DFT results

1. Bi2O2ClBr in P4mm, #99, freestanding sheet, number of layers: 2: vdW-DF-cx electron affinity (EA) 4.96 eV
2. magnesium cyanamide(010) surface in Pnma, #62, 6.5 Å thin film: DFT (PBEsol) electron affinity (EA) 1.88 eV
3. Zn2SrAs2, (100) surface slab, roughly 8 angstroms thick, using the ordered phase's crystallographic axes: DFT (PBEsol) electron affinity (EA) 3.67 eV
4. anticotunnite lithium oxide(001) surface, 8.7 Å thin film: hybrid DFT (HSE06) electron affinity (EA) 0.85 eV
5. K3OBr(100) surface in P4/mbm, #127, 18.2 Å thin film: DFT (r2SCAN) electron affinity (EA) 0.61 eV
6. ZnCd2PbSe4(010) surface in Cm, #8, 10.6 Å thin film: DFT (LDA) electron affinity (EA) 4.24 eV
7. Pb2Mg2Se3Te(010) surface in P1, #1, 4.2 Å thin film: DFT (PBEsol) electron affinity (EA) 3.10 eV
8. PoHgSe2 in C2/m, #12, freestanding sheet, number of layers: 2: revTPSS electron affinity (EA) 4.06 eV
9. Pb2Sn4S3Se3 in P-3m1, (10-10) surface, 7.2 Å film: DFT (PBEsol) electron affinity (EA) 4.44 eV
10. ZnHfN2 in R-3m, (11-20) surface, 5.0 Å film: DFT (r2SCAN) electron affinity (EA) 2.69 eV
11. Tl2RbF7(100) surface in Cmmm, #65, 13.8 Å thin film: hybrid DFT (HSE06) electron affinity (EA) 5.96 eV
12. In2AlAs2Sb in Cm, (010) surface, 4.3 Å film: hybrid DFT (HSE06) electron affinity (EA) 3.41 eV